We ran r2SCAN on ScC [Pnma, orthorhombic] and found that its volume is 12.4 Å³/atom. When Co15Ni3Pb [P-3, trigonal] is calculated with r2SCAN (remark: the magnetic order is undecided), the largest atomic moment is 1.99 μB, the magnetisation is 1.49 T, the size of the spin polarisation at Fermi level is 64 % and the lead of parallel spins over the best other order is 0.0 meV per magnetic atom. We ran r²SCAN+U on YFe2O5 [Pmmn, orthorhombic] and found that its net magnetic moment is 0.00 μB/atom. We ran r²SCAN+rVV10 on SbTe3 [P-3m1] and found that its density is 6.55 g/cm³, its energy above competing phases is 66 meV/atom, its cohesive energy is 2.59 eV/atom and its states at Fermi level is 0.62 per eV per atom. We ran r2SCAN on a neutral O vacancy in MgZn2BeO4 [I-42m, tetragonal] and found that its change of the net moment by a vacancy is 0.00 μB. We ran rev-vdW-DF2 on SbTe [P-3m1, trigonal] and found that its density is 6.38 g/cm³, its energy above competing phases is 1 meV/atom and its states at Fermi level is 0.02 per eV per atom. When Ba3AgCdS3F3 [C222, orthorhombic] is calculated with r2SCAN, the formation energy is -2.55 eV/atom. When MgSnO2(OH)2 [P4_2/m, tetragonal] is calculated with r2SCAN, the density is 3.88 g/cm³ and the cohesive energy is 4.45 eV/atom. We ran r2SCAN on Y2SiO5 [P21/c] and found that its hole self-trapping energy is 0.96 eV and its depth of the self-trapped hole's level is 2.61 eV. When a H interstitial in YMg2 [Fd-3m, cubic] is calculated with r2SCAN, the change of the cell's net moment with one H atom added is 0.00 μB. When PbBiTe4 [P-3m1] is calculated with r²SCAN+rVV10, the shear modulus is 20 GPa and the Young's modulus is 50 GPa. When the (331) surface of IrGe2 [Fm-3m] is calculated with r2SCAN, the work function is 4.73 eV.